First-principles data

According to PBEsol ΔSCF on r2SCAN geometries, a defect pair of substitutional Sb and F at an interstitial site in germanium (at the measured lattice, charge 0, atom: Sb with 1 F at 2.31 Å and 4 Ge at 2.62 to 2.63 Å, part of the defect) (remark: such values missed their lab check, which had only other elements; one k-point can split like atoms by about 0.3 eV) has a Sb 3d core-level shift with respect to Sb_Ge in the +1 charge state of -0.26 eV.